First-principles data

Al2B3N5 (space group I-4m2), Ga substituting for B (site 2 of 2), 16.7% Ga by hybrid DFT (HSE06) → calculated widest band gap in the vicinity of the Fermi level 3.997 eV, calculated electronic gap between occupied and empty levels 3.997 eV
S2Se8Sn4Zr (space group No. 156), P substituting for Se (site 5 of 8), substituted fraction x = 1/24 by r²SCAN+D3(BJ) → total magnetization of the cell 1 μ_B, maximum spin magnetic moment on a single atom 0.443 μ_B
Fe3MnNi3 (space group No. 160) by PET-OMat-S (machine-learned potential) → compression modulus 66 GPa
KSb (space group No. 14) by HSE06@PBE → calculated widest band gap in the vicinity of the Fermi level 1.233 eV, calculated electronic gap between occupied and empty levels 1.233 eV [experimental value: band gap 0.9 eV]
CdSe4Sn3(10-10) surface (space group No. 166), t_film = 3.6 Å by HISS → electron affinity (EA) 4.26 eV
Al6MoZr (space group No. 123), Hf substituting for Zr, substituted fraction x = 1/4 by DFT (r2SCAN) → lattice constant a 3.854 angstrom, cell parameter along the c axis 8.599 angstrom, average bond length at the dopant site (12 nearest neighbors) 2.855 angstrom, change in cell volume per atom -0.318 %
Al3Zn2 (space group No. 164), neutral interstitial B, calculated in a cell of 35 atoms by r²SCAN+rVV10 → N(E) within ~0.4 eV of E_F 0.304 states/eV per atom
triberyllium dinitride(10-10) surface (space group No. 194), t_film = 9.8 Å by SCAN+rVV10 (remark: doubtful: it includes the strain energy of another functional's geometry) → surface energy 2.03 J/m2